CoNiGeSi [Pm, #6] by r²SCAN => average DOS within approximately ±0.2 eV of the Fermi level 0.328 states/eV per atom
Li-Ag compound LiAg2 [P-62m, #189] by LDA (remark: doubtful: the k-mesh, or the interpolation on it, may be too coarse) => average DOS within approximately ±0.2 eV of the Fermi level 0.248 states/eV per atom
titanium aluminum nitride Ti3AlN4 [P3m1, #156] by LDA => average DOS within approximately ±0.2 eV of the Fermi level 0.620 states/eV per atom
VTiSi2 [Cmmm], +1.5% uniaxial strain along [001] by MS2 => average DOS within approximately ±0.2 eV of the Fermi level 0.612 states/eV per atom, elastic strain energy 1.920 meV atom⁻¹, axial stress under uniaxial loading (tensile positive) 2.666 GPa
PtGe (platinum monogermanide) [P6_3/mmc, #194] by PBEsol => average DOS within approximately ±0.2 eV of the Fermi level 0.464 states/eV per atom, average Fermi velocity 7.702 10⁵ m/s
SnSi2 [P6/mmm] by PBEsol (remark: doubtful: it relaxed to a cell whose proportions differ from the given one's by over 8%) => average DOS within approximately ±0.2 eV of the Fermi level 0.545 states/eV per atom, average Fermi velocity 11.10 10⁵ m/s, energy relative to the P-3m1 phase 177.1 meV atom⁻¹
Mg-Cd compound Mg3Cd5 [P3m1, #156], -3% uniaxial strain along [1-100] by PBEsol (remark: doubtful: the k-mesh, or the interpolation on it, may be too coarse) => average DOS within approximately ±0.2 eV of the Fermi level 0.331 states/eV per atom
PtSTe [P3m1, #156], at 1.5 GPa by PBE+D3(BJ) => average DOS within approximately ±0.2 eV of the Fermi level 0.258 states/eV per atom, average Fermi velocity 4.969 10⁵ m/s
barium strontium niobium oxide BaSrNb2O6 [P4/mmm, #123], on the lattice of BaSrRu2O6 by RPBE (remark: doubtful) => average DOS within approximately ±0.2 eV of the Fermi level 0.238 states/eV per atom
Ag-Cu-In compound Ag3Cu3In2 [Pmm2, #25], +2% uniaxial strain along [100], other dimensions held by PBEsol => average DOS within approximately ±0.2 eV of the Fermi level 0.305 states/eV per atom, elastic strain energy 2.178 meV atom⁻¹, axial stress under uniaxial loading (tensile positive) 2.308 GPa
AuCuSn8 [C222], -3.6% biaxial strain in the (100) plane by PBE => average DOS within approximately ±0.2 eV of the Fermi level 0.413 states/eV per atom, elastic strain energy 23.43 meV atom⁻¹, average in-plane stress (tensile positive) -4.208 GPa
tantalum titanium vanadium carbide Ta2TiVC4 [C2/m, #12], +1% uniaxial strain along [010] by PBEsol => average DOS within approximately ±0.2 eV of the Fermi level 0.413 states/eV per atom, elastic strain energy 1.560 meV atom⁻¹, axial stress under uniaxial loading (tensile positive) 5.000 GPa
TiNi3GeSi3 [Pm, #6] by PBEsol => average DOS within approximately ±0.2 eV of the Fermi level 0.543 states/eV per atom
AgCu [P4/mmm] by PBEsol => average DOS within approximately ±0.2 eV of the Fermi level 0.288 states/eV per atom, average Fermi velocity 9.957 10⁵ m/s, shear modulus (VRH average) 45.71 GPa, polycrystalline Young's modulus (Hill) 123.9 GPa, elastic stiffness coefficient c11 222.5 GPa, elastic stiffness coefficient c12 82.60 GPa
PbSi2CGe2 [Imm2, #44] by PBE => average DOS within approximately ±0.2 eV of the Fermi level 0.362 states/eV per atom
RuTi [Pm-3m], on the lattice of RuAl by SCAN => average DOS within approximately ±0.2 eV of the Fermi level 0.215 states/eV per atom, average Fermi velocity 8.332 10⁵ m/s